Computed values

compound & system & functional & remark & result \\
\hline
gas-phase reaction CoCp(CO)(N2) → CoCp(CO) + N2 & - & a collision-limit estimate on r²SCAN-D4//PBE0-D3(BJ) & not checked against measurements; a ground state's spin is unsure & maximum possible log10 k∞ at 200 °C, k∞ in s⁻¹ 9.7; maximum possible log10 k∞ at 300 °C, k∞ in s⁻¹ 11.1; maximum possible log10 k∞ at 400 °C, k∞ in s⁻¹ 12.2 \\
CH₂CHCHCH₂(ads) on Rh(211) & A = 1.07 nm² & optB88-vdW//rev-vdW-DF2 & at best metastable in rev-vdW-DF2; a forced packing, past saturation & mean adsorption energy (per adsorbate, negative for favorable adsorption) at a surface density of 4.7 nm⁻² -1.35 eV \\
Hf₀.₅Zr₀.₅O₂, tetragonal, S.G. P42/nmc, 6.25% of cation sites occupied by Ce & epitaxially strained to the (111) plane of the polar phase at -1% biaxial strain, in its own lowest-energy orientation, single Hf₁₅Zr₁₅Ce₂O₆₄ SQS & r²SCAN+rVV10 & - & average effective coordination number of Ce 7.6; average length of bonds to Ce 2.291 Å; average effective coordination number of Hf 6.6; average length of bonds to Hf 2.138 Å; average effective coordination number of Zr 6.7; average length of bonds to Zr 2.156 Å \\
(Sr, Ti)-codoped w-GaN with Sr on 12.5% and Ti on 12.5% of cation sites & zero external stress, random alloy modelled by one Ga₃₆Sr₆Ti₆N₄₈ SQS, no domain walls & r2SCAN & not checked against measurements & stiffness tensor element c11 258 GPa; stiffness tensor element c12 123 GPa; stiffness tensor element c13 99 GPa; stiffness tensor element c33 273 GPa; stiffness tensor element c44 69 GPa \\